C₂H₄(ads) → 2 CH₂(ads) on Ru(101̄5) by RPBE//rev-vdW-DF2 (remark: not checked against measurements) -> reaction energy with each species adsorbed separately 0.36 eV
amorphous SiO₂ bearing 4.1 OH groups per square nanometer, C atom (in C5H9N2, which has no bond to the surface; bonded to H, C and N; one of 2 alike) of reacted 1,3-dimethylimidazol-2-ylidene (turned into C5H9N2 (with H from the slab, with no bond to the surface)), surface coverage 0.69 nm⁻² by PBEsol ΔSCF on r2SCAN+rVV10 geometries (remark: not checked against measurements; one small patch, and a learned potential made the glass; the surface is metastable, as it has a lower form; other products may be lower) -> core-level C 1s binding-energy shift (relative to C bonded to H, C and N in gaseous IMe) 1.14 eV
AlMe2Cl adsorbed on diamond(111), with one H on each top C atom, coverage 1.14 per nm², intact by rev-vdW-DF2//r2SCAN+rVV10 (remark: not checked against measurements; counts from the monomer, though the vapour can be largely dimers) -> adsorption energy E_ads (negative = exothermic) -0.40 eV
aqueous cleavage of the Ge-O bond of GeF3-OSiH3 (a cluster model of SiGe's oxide) by H2O2 (keeping its O-O bond), 3 additional explicit water molecules, 1 M etchant, associative mechanism by ωB97M-V/SMD//B3LYP-D4 (remark: this method missed its lab check; no saddle was found, so a constrained structure stands in for it) -> ΔG at 25 °C from the separated reactants to the first transition state (Ge–O bond formation with hydrogen transfer) 35.4 kJ mol⁻¹
monoclinic ZrO₂, point defect Si_Zr, total magnetization (μB): 1 for q = +1, 0 for q = 0, metastable minimum for q = +1 by HSE06 (remark: such barriers missed their lab check, and real ones can be far lower) -> classical barrier for electron capture at charge state +1 (configuration-coordinate diagram) 1.17 eV
two-atom system of uncharged I and Tl in free space, lowest state found, referenced to the free atoms by scalar-relativistic r2SCAN (remark: not checked against measurements) -> interaction energy at a separation of 0.9 Å 587.2 eV, interaction energy at a separation of 1 Å 372.7 eV, interaction energy at a separation of 1.1 Å 238.6 eV
short-circuited metal-ferroelectric-metal capacitor of P4mm PbTiO₃(001) with RuO₂-terminated SrRuO₃(001) as the metal, 17 cation planes thick, ending in PbO, cubic perovskite SrRuO3 strained to fit the film, abrupt single-domain model, with Ba in place of all the outermost cations at its top interface, polarized away from the top interface by RPBE on r2SCAN+rVV10 geometries (remark: the same calculation in HSE06 missed its lab check; sensitive to spin; a band edge is near the Fermi level in r2SCAN+rVV10, so carriers may spill into the film) -> electron injection barrier at the electrode from which the polarization points away 1.33 eV, Φn (P pointing toward the interface) -0.02 eV, hole Schottky barrier height with polarization pointing away from the interface 0.37 eV, hole SBH at the interface on the head side of the polarization vector 1.72 eV
gaseous RhCp(C4H6), name: (butadiene)(cyclopentadienyl)rhodium by B2GP-PLYP-D3(BJ)//ωB97X-D3(BJ) (remark: not checked against measurements; the ion is at best metastable) -> electron affinity (adiabatic) -0.43 eV, negative-ion vertical detachment energy 0.47 eV
Si(100)-(2×1):H,OH (one of each per dimer, OH at the same end of every dimer in a row), band of the umbrella of CH3 bonded to C (mixed with the wag of CH2 bonded to C and N; 3 modes per cell) at the reacting site after the step O-H* + Hf(NEtMe)4 → O-Hf(NEtMe)3* + HNEtMe, slab model with a cell area of 1.2 nm² by PBEsol (remark: not checked against measurements; the product may have lower forms; rough, from few k-points) -> total in-plane IR intensity per cell (both components added) 89 km/mol
O vacancy near the interface of orthorhombic Hf₀.₅Zr₀.₅O₂(100) on amorphous SiO₂, 0.3 Å into the orthorhombic Hf0.5Zr0.5O2 from interface 2, at a site bonded to 1 Hf + 1 Si + 1 Zr by r2SCAN (remark: one site in one model; shallow levels aren't counted; the defect moves or rebonds away from this site; a charge that is stable in HSE06 wasn't tried in r2SCAN) -> preferred charge state with EF at the top of the valence band of orthorhombic Hf₀.₅Zr₀.₅O₂ 2 e, most stable charge state for EF at the conduction band minimum of orthorhombic Hf₀.₅Zr₀.₅O₂ 0.00 e
orthorhombic antipolar HfO₂ (space group No. 61, Pbca) containing neodymium on 6.25% of its cation sites and charge-balancing oxygen vacancies on 1.56% of its O sites, unstressed, disorder represented by a single Hf₃₀Nd₂O₆₃ quasirandom cell by r2SCAN+rVV10 (remark: not checked against measurements) -> minimum pseudocubic lattice parameter 5.034 Å, intermediate edge length of the pseudocubic cell 5.084 Å, largest pseudocubic lattice parameter 5.244 Å
organosilicate glass (SiCOH) with one methyl group to three Si (modelled as Si30C10O55H30), reaction Si-O + H2O → Si-OH + H-O of one molecule with one Si-O bond, at one 1.63 Å bond picked for a low product, with the attacked Si bonded to 3 O and 1 C, and the leaving O to 2 Si at an angle of 151° to the bond by rev-vdW-DF2 on r2SCAN+rVV10 geometries (remark: barely checked against measurements; the glass is a bond-switching model; probably about 0.2 eV too low, to judge by coupled cluster on molecules) -> transition state energy ETS (referenced to the free gas and pristine glass) 0.94 eV, barrier to reaction from the molecule's energetically most favourable state beside the bond 0.84 eV
hexagonal CaHgPb (P6₃/mmc, No. 194), r2SCAN lattice parameters and atomic positions by PBEsol -> average Fermi velocity 7.77 ×10⁵ m/s
sublimation Zr2(acac)2(OiPr)6(s) → Zr2(acac)2(OiPr)6(g), P1̄ phase, molecular solid, 1 formula unit in each primitive cell by rev-vdW-DF2 (remark: this method missed its lab check on differences between like compounds; the volume may be wrong, to judge by measurements) -> ZPE(gas) − ZPE(crystal) -4.2 kJ mol⁻¹
gas-phase silylation WH2Cp2 + SiH4 → WH2(SiH3)Cp + CpH by PBE0-D3(BJ)//ωB97X-D3(BJ) (remark: not checked against measurements; the saddle lies below the separated products; part of the path wasn't followed, so the barrier may be higher; strong spin-orbit coupling is left out) -> enthalpic barrier at 298 K from infinitely separated reactants along the triplet reaction path 216.1 kJ mol⁻¹
bixbyite In₂O₃ (Ia3̄, No. 206), V_O–V_O center, total magnetization (μB): 1 for q = +3, 0 for q = +2, metastable minimum for q = +3 by DD-r2SCAN (remark: one charge is never the lowest (negative U); the pair isn't bound at some charges; such barriers missed their lab check, and real ones can be far lower) -> non-radiative electron-capture barrier by Marcus theory, starting from charge state +3 0.35 eV
amorphous InGaZnO4 of low density (5.53 g/cm³), O atom (neighbours Ga at 1.83 Å (which has 4 O), In at 2.07 Å (5 O), In at 2.27 Å (5 O); 2.6 Å from the defect) at interstitial H (charge -1; as H on metal; nearest metals In at 1.9 Å, In at 2.0 Å, In at 3.6 Å, In at 3.7 Å and In at 3.7 Å) by r2SCAN (remark: not checked against measurements; a learned potential made the glass; usually not the lowest form at this charge; without the cell's charged background, about 0.2 eV higher per unit of positive charge; with the core hole its sign may differ) -> ΔEB(O 1s, initial state) with respect to the pristine-film O average -0.47 eV, ΔEB(O 1s, initial state) with respect to the same site in the defect-free cell -0.79 eV
gas-phase reaction Se(SiMe3)2 + H2O → Se(SiMe3)(OH) + SiHMe3 by transition-state theory on ωB97M(2)//PBE0-D3(BJ) (remark: not checked against measurements; the barrier from the reactants' complex may be much higher) -> log10 of the pseudo-first-order rate constant in s⁻¹ at 100 Pa of co-reactant and 200 °C -41.2, log10 of the pseudo-first-order rate constant in s⁻¹ at 100 Pa of co-reactant and 300 °C -33.5, log10 of the pseudo-first-order rate constant in s⁻¹ at 100 Pa of co-reactant and 400 °C -28.0
reaction Cu(acac)2* → Cu(acac)* + acac* on Al-terminated θ-CuAl2(001) precovered with 1.1 acac per nm², 1.83 nm² cell, acac: acetylacetonate by rev-vdW-DF2 (remark: the barrier may be far too high, as the path may not begin at the reactant's lowest pose; the surface itself rearranges) -> length of the breaking Cu-O bond in the transition state 3.79 Å, rigid-slab imaginary frequency at the first-order saddle point, given as a positive number 78 cm^-1, net adsorbate charge at the transition state from Bader analysis -3.54 e, ZPE correction to Ea,fwd -0.01 eV
ScHBr₂* + H* → ScBr₂* + H₂* on Al₃Sc(111) (Al/Sc termination) by r2SCAN+rVV10//rev-vdW-DF2 (remark: the same calculation in rev-vdW-DF2 missed its lab check; the saddle is only one stage's, and another may be higher; DFT didn't follow the whole path) -> reaction barrier referenced to the separately adsorbed reactants 0.92 eV
reactant complex of the gas-phase reaction Hf(CH3O)(MeCp)2(CH3) + HOSiH2OSiH2OH → Hf(OSiH2OSiH2OH)(CH3O)(MeCp)2 + CH4, singlet; second reactant: a molecular model of a pair of neighbouring silanols; surface modeled: silica by ωB97X-D3(BJ) -> entropy minus the summed entropies of the isolated reactants, all at 1 bar and 298 K -215.8 J/(mol K), Σq_Hirshfeld (atoms of reactant 1) 0.18 e
AlSb (F-43m), Ge on Al's site, charge +1, no free-carrier scattering, 1e20 defects/cm³ by PBEsol (partly with r2SCAN force constants) + T-matrix and Boltzmann transport (remark: the same calculation in r2SCAN missed its lab check on dopants that give free carriers; the defect's scattering is probably a little low) -> phonon thermal conductivity at room temperature with defect-induced force-constant changes but no mass difference 35.6 W m-1 K-1
Al at the fcc Cu Σ9 (114)[11̄0] symmetric tilt GB, solute on a boundary-plane Cu site, areal density one per 1.08 nm² by r2SCAN (remark: this method missed its lab check) -> energy change on moving the solute from a substitutional site in bulk Cu to the segregation site -0.02 eV
gas-phase ion-pair formation e⁻ + Li(dmae) → Li⁺ + dmae⁻ + e⁻, dmae: 2-dimethylaminoethoxo by r2SCAN-D4//ωB97X-D3(BJ) (remark: not checked against measurements) -> 0 K thermochemical limit for the reaction 7.69 eV